Formula	Symmetry	System	Functional	Vacuum work function [eV]
MoMn2B4	Immm	(100) surface, 4.5 Å film	r²SCAN	5.00